DFT results

Within MS1, Pb5SrTe6 (space group C2/m) is found to have a hole eff. mass (directional harmonic avg.) of 0.205 m₀. ZnGe2O5 (space group P-1) was studied in r2SCAN, where its hole eff. mass (directional harmonic avg.) equals 2.649 m₀. Within PBEsol+D3, InGaS3 (space group Cmc21) (+2.4% biaxial strain in the (010) plane, other dimensions held) is found to have a hole eff. mass (directional harmonic avg.) of 0.848 m₀. TiHgCu2S4 (space group I-42m) (+2.25% strain applied along the [100] axis) was studied in WC (remark: doubtful), where its hole eff. mass (directional harmonic avg.) equals 0.597 m₀. Within PBEsol, Ga4CaO7 (space group C2/c) (+1.5% strain applied along the [010] axis) (remark: doubtful) is found to have a hole eff. mass (directional harmonic avg.) of 1.697 m₀. BaSe (space group P6_3/mmc) was studied in SCAN, where its hole eff. mass (directional harmonic avg.) equals 0.507 m₀. Within rev-vdW-DF2, N2O (space group Pnma) (4 GPa) (remark: doubtful) is found to have a hole eff. mass (directional harmonic avg.) of 2.967 m₀. K3AsS4 (space group I-43m) was studied in v2-sregTM, where its hole eff. mass (directional harmonic avg.) equals 1.567 m₀. BaYLiTe3 (space group P21/m) (on the lattice of BaYLiSe3) was studied in AM05, where its hole eff. mass (directional harmonic avg.) equals 0.459 m₀. Within PBEsol, Cd3PbS4 (space group Pm) (under biaxial strain of +2.25% in the (001) plane) is found to have a hole eff. mass (directional harmonic avg.) of 0.857 m₀, an energy relative to the unstrained structure of 5.095 meV atom⁻¹ and an avg. in-plane stress (+ = tension) of 1.434 GPa. Within r2SCAN, TiPbP2O8 (space group C2/m) (remark: doubtful) is found to have a hole eff. mass (directional harmonic avg.) of 2.201 m₀. Pb2GeI6 (space group R-3m) was studied in rev-vdW-DF2, where its hole eff. mass (directional harmonic avg.) equals 1.224 m₀, its polycrystalline shear modulus in the Voigt-Reuss-Hill approximation equals 7.56 GPa, its modulus of elasticity (Hill average) equals 19.35 GPa, its second-order elastic constant C11 equals 29.30 GPa and its second-order elastic constant C12 equals 9.48 GPa. Within PBEsol+D3(BJ), RbMg4Sb3 (space group P4/mmm) is found to have a hole eff. mass (directional harmonic avg.) of 0.553 m₀. Cd3Pb3S2Se4 (space group P-3m1) was studied in OFR2, where its hole eff. mass (directional harmonic avg.) equals 0.339 m₀. HgB2C8N8 (space group P-3m1) (1 GPa) was studied in r2SCAN+D3(BJ) (remark: doubtful), where its hole eff. mass (directional harmonic avg.) equals 3.656 m₀. Within PBEsol, SnCa4Te5 (space group I4/mmm) is found to have a hole eff. mass (directional harmonic avg.) of 0.097 m₀.